DFT results

cesium dibromochloride (Pmc2$_1$, #26), gap: HSE06, wavelength: 589, thickness: 500 by an independent-particle absorption spectrum with spin-orbit coupling (r2SCAN, with HSE06's shift) → calculated energy of the absorption threshold above the fundamental gap, including spin–orbit interaction 0.04 eV, refractive index at 589 nm including spin-orbit coupling 2.21, double refraction at a wavelength of 589 nm with spin-orbit effects included 0.946
Hg$_6$(PF$_6$)Te$_4$F$_3$ (R3, #146), gap: HSE06, wavelength: 589, thickness: 500 by an independent-particle absorption spectrum with spin-orbit coupling (r2SCAN, with HSE06's shift) → calculated energy of the absorption threshold above the fundamental gap, including spin–orbit interaction 0.11 eV, refractive index at 589 nm including spin-orbit coupling 2.12, double refraction at a wavelength of 589 nm with spin-orbit effects included 0.014
In$_3$PS$_2$ (P3m1, #156), gap: HSE06, wavelength: 589, thickness: 500 by an independent-particle absorption spectrum with spin-orbit coupling (PBE, with HSE06's shift) → calculated energy of the absorption threshold above the fundamental gap, including spin–orbit interaction 0.01 eV, polarization-dependent absorption edge shift including spin-orbit effects 0.34 eV, optical absorption coefficient at 589 nm including spin-orbit coupling 4.83 per μm, upper limit of solar power conversion efficiency (PCE) for a 500 nm film with SOC included 32.1 %, refractive index at 589 nm including spin-orbit coupling 3.02, double refraction at a wavelength of 589 nm with spin-orbit effects included 0.188
HgAsO3 (P-31m), gap: HSE06, wavelength: 589, thickness: 500 by an independent-particle absorption spectrum with spin-orbit coupling (r2SCAN, with HSE06's shift) → calculated energy of the absorption threshold above the fundamental gap, including spin–orbit interaction 0.34 eV, refractive index at 589 nm including spin-orbit coupling 2.09, double refraction at a wavelength of 589 nm with spin-orbit effects included 0.338